compound; space group; case; theory; result; measured
As1 Au4 K2 P1; Pc, no. 7; 2 + 2 superlattice; DFT (PBEsol); ΔH_f -0.27 eV atom⁻¹; -
Co1 Fe2 Mn1; P4/mmm, no. 123; 2 + 2 superlattice; DFT (PBEsol); ΔH_f 0.05 eV atom⁻¹; -
Ag3 Sn1; I4/mmm, no. 139; -; DFT (r2SCAN); "mass per unit volume 9.722 g/cc; mean nearest-neighbor separation 2.985 angstrom; cell parameter a 4.239 angstrom; cell length c 8.407 angstrom; mean interatomic distance between tin and its 12 nearest neighbouring atoms 2.989 angstrom"; Ag3 Sn1 (Pmmn): density 9.83 g/cm³ (aged filings)
Al1 Co2 Cu1 Ga1 Ti1; Pmc2₁, no. 26; 2 + 2 superlattice; PET-OMat-S (machine-learned potential); volume per atom 12.8 Å³ per atom; -
Cl2 O4 Pb1 Sb2 Sn1; Amm2, no. 38; -; DFT-LDA; m_h* (harmonic average over directions) 0.985 mₑ; -
Ag1 Cs1 F5 K1; Pmmm, no. 47; 3 + 3 superlattice; DFT-LDA; theoretical E_g 0.00 eV; -
Co2 Fe1 Si1; Fm3̄m, no. 225; -; hybrid DFT (HSE06); magnetization M 1.50 μ_B/atom; saturation moment per atom 1.5 μB (L2_1, ordered bulk samples)
In2 S1 Se1; P2/m, no. 10; 1 + 1 superlattice; r2SCAN+D4; ΔH_f -0.69 eV atom⁻¹; -